LiNi₈O₉ (space group R3̄, rhombohedral), double counting: following, bands: r2scan, kelvin: 600, wavelength: 5000
functional: r2SCAN+DMFT at 600 K with no U on the anions, paramagnetic, from the conductivity under 0.5 eV
effective plasma frequency ωp from the DMFT optical spectral weight below 0.5 eV: 1.93 eV

Sc₄TaN₅ (space group I4/m, tetragonal), double counting: following, bands: r2scan, kelvin: 600, wavelength: 633
functional: r2SCAN+DMFT at 600 K with no U on the anions, paramagnetic, from the conductivity under 0.5 eV
effective plasma frequency ωp from the DMFT optical spectral weight below 0.5 eV: 5.23 eV

LiFeAs (space group I-4m2), double counting: fixed, bands: r2scan, kelvin: 600, wavelength: 5000
functional: r2SCAN+DMFT at 600 K with no U on the anions and a fixed double counting, paramagnetic, from the conductivity under 0.5 eV
effective plasma frequency ωp from the DMFT optical spectral weight below 0.5 eV: 3.04 eV

YFeB₂ (space group Pnma, orthorhombic), double counting: fixed, bands: r2scan, kelvin: 600, wavelength: 5000
functional: r2SCAN+DMFT at 600 K with a fixed double counting, paramagnetic, from the conductivity under 0.5 eV
effective plasma frequency ωp from the DMFT optical spectral weight below 0.5 eV: 2.85 eV